{"formula": "Ir(100): cyclo[CH(CH3)CH2CH2CH2CH2]* → cyclo[C(CH3)CH2CH2CH2CH2]* + H*", "xc": "rev-vdW-DF2", "remark": "not checked against measurements", "reaction energy relative to isolated adsorbed species, without coadsorbate interactions [eV]": -0.26}
{"formula": "fivefold-coordinated site on GaF3(01-12)", "case": "ligand transfer F* + SiCl4 → Cl* + SiFCl3, which hands Cl to a top Ga atom (originally bonded to 5 F; already with 1 Cl in place of as many F), A = 2.01 nm² per surface cell", "xc": "rev-vdW-DF2//r2SCAN+rVV10", "remark": "r2SCAN+rVV10 missed its lab check on barriers; a higher saddle may lie on the way; other bonds change too; the saddle covers only a later part of the step", "activation barrier relative to the initial state [eV]": 0.01, "energy of the transition state relative to the isolated reactants [eV]": -0.47}
{"formula": "a-La2Si2O7", "case": "one N2 molecule, static, min.-energy site, 1 cell, d(center–nearest atom) = 1.54 Å in pristine glass, min. contact d(N···La) = 2.73 Å", "xc": "r2SCAN+rVV10", "remark": "a learned potential made the glass; bonds of the glass change", "q_Bader(molecule) [e]": -0.06, "molecular bond distance d_mol [Å]": 1.109, "largest shift in position of a host atom [Å]": 2.13, "glass strain energy [eV]": 0.75, "residual strain energy after gas removal [eV]": 0.59}
{"formula": "amorphous In-Zn oxide (In:Zn = 2:1)", "case": "O atom (bonded to 4 In at 2.09 to 2.27 Å), defect-free, quenched sample 4", "xc": "r2SCAN", "remark": "such values missed their lab check; a learned potential made the glass", "¹⁷O C_Q [MHz]": -2.56, "EFG asymmetry parameter η": 0.50}
{"formula": "a Ga dangling bond (backed by three As) near the interface of Al2O3 on In0.5Ga0.5As(110)", "case": "1.2 Å into the In0.5Ga0.5As from interface 1, the upper (110) face of In0.5Ga0.5As against Al2O3, total charge 0, reaction: Ga• + NH3 → Ga-NH2 + H", "xc": "r2SCAN + harmonic transition-state theory", "remark": "one path at one site in one model; the released atom ends up bonded, not free; only H's modes are counted; no tunnelling; not checked against measurements", "ratio of forward rate constants for H and D, k_f(H)/k_f(D), at 125 °C": 5.4, "ratio of forward rate constants for H and D, k_f(H)/k_f(D), at 400 °C": 2.8, "kinetic isotope effect on the reverse rate constant, k_H/k_D, at 125 °C": 2.2, "kinetic isotope effect on the reverse rate constant, k_H/k_D, at 400 °C": 1.7}
{"formula": "Co(CO)3(NO) on the mixed cobalt/silicon-terminated CoSi2 (110) surface", "xc": "detailed balance with unit sticking on RPBE//rev-vdW-DF2", "remark": "the same calculation in rev-vdW-DF2 missed its lab check on binding energies; a bond is so stretched that an adsorbate may be little more than its pieces; a ligand is bound by another atom than usual", "log10 of the rate constant for desorption in s⁻¹ at 200 °C": 9.9, "log10 of the rate constant for desorption in s⁻¹ at 300 °C": 11.5, "log10 of the rate constant for desorption in s⁻¹ at 400 °C": 12.5}
{"formula": "amorphous Ga-Zn-O with Ga:Zn = 1:1", "case": "Zn atom (bonded to 4 O; 2.69 Å from the defect) at interstitial H (charge +1; as a hydroxyl; nearest metals Ga at 2.4 Å, Zn at 2.7 Å, Ga at 2.8 Å, Zn at 2.8 Å and Ga at 3.4 Å)", "xc": "LAK on r2SCAN geometries", "remark": "such values missed their lab check; a learned potential made the glass; the sign means little, as η is near 1", "⁶⁷Zn NMR quadrupolar coupling parameter C_Q [MHz]": -26.1}
{"formula": "AlH3(N(CH3)3) adsorbed on Al-terminated γ-TiAl(110) precovered with 17.5 F per nm²", "case": "1.37 nm² cell", "xc": "rev-vdW-DF2", "remark": "the surface itself rearranges; an adsorbed state may be short-lived; it may split as it lands; the layer has a lower arrangement that the search missed; the search may have missed a lower arrangement of the layer; may include a further rebuilding of the surface", "Bader charge on the adsorbate (net) [e]": 0.10, "adsorption-induced work function change [eV]": -1.34, "upper end of the adsorbate's harmonic vibrational spectrum [cm⁻¹]": 3082}
{"formula": "hexagonal La2O3", "case": "complex formed by an O monovacancy and N replacing O, charge 0, spin 1/2, on the O site with 6 La at a mean 2.73 Å and the O site with 4 La at a mean 2.39 Å, about Cs symmetry, nucleus: La with 7 O at 2.35 to 2.75 Å, 3.82 Å from the atom with the most spin, mean of 2 alike", "xc": "HSE06", "atomic spin population (Voronoi partitioning) [electrons]": 0.001}
{"formula": "SiH2CH3(ads) on C54-TiSi2(111) (Si-term., 5.9 I/nm² preadsorbed)", "case": "lateral cell area: 1.36 nm²", "xc": "rev-vdW-DF2", "remark": "the surface itself rearranges; the layer has a lower arrangement that the search missed", "Bader charge on the adsorbate (net) [e]": 0.12, "adsorption-induced work function change [eV]": -0.23, "upper end of the adsorbate's harmonic vibrational spectrum [cm⁻¹]": 3045}
{"formula": "rutile O2Ti", "case": "Os replacing Ti, total spin moment of 1 μB in the -1 charge state and 0 μB in the -2 charge state", "xc": "HSE06", "remark": "the spin is unsure; depends on the cell's size; such energies were too low in their lab check", "optical ionization energy (vertical) for electron detrapping from charge -2 [eV]": 0.88}
{"formula": "RhSi", "sg": "Pnma", "case": "Ca replacing Si", "xc": "optB86b-vdW on r2SCAN geometries", "remark": "not checked against measurements", "solution energy of Ca relative to bulk Ca and bulk Si [eV]": 2.38}
{"formula": "MoP", "sg": "P-6m2", "case": "Na migration by the interstitial mechanism", "xc": "r2SCAN", "remark": "not checked against measurements", "migration barrier in all three dimensions [eV]": 0.87, "solution energy at the highest saddle point, relative to bulk Na [eV]": 8.38}
{"formula": "substitutional H at a lattice site 2.2 Å below the stepped Rh(211) surface", "case": "H off-centre in the vacancy, vacancy formation energy included", "xc": "BEEF-vdW on rescaled rev-vdW-DF2 geometries", "remark": "the same calculation in rev-vdW-DF2 missed its lab check on pure metals", "E_subst(H_Rh) relative to ½ H2(g) and Rh(s) [eV]": 1.10, "E_seg (vs. equivalent site 4.5 Å deep, negative when this site is preferred) [eV]": -0.78}
{"formula": "gas-phase oxidative-addition pathway from Ru(CH2CHCH2)2 + CH3OH to RuH(CH2CHCH2)2(CH3O)", "xc": "r2SCAN-D4//ωB97X-D3(BJ)", "remark": "the same calculation in ωB97M-V missed its lab check on activation energies", "activation enthalpy at 298 K relative to the separated reactants on the singlet surface [kJ/mol]": -0.5}
{"formula": "Te-doped InN (P63mc, 6.25% of N sites substituted, 2.0×10²¹ cm⁻³)", "case": "neutral dopants arranged periodically, cell fixed to the undoped r2SCAN cell", "xc": "r2SCAN", "remark": "not checked against measurements", "spin-orbit-induced change in the band-filling energy E_F − E_c of the undoped host at equivalent rigid-band electron doping [eV]": -0.002}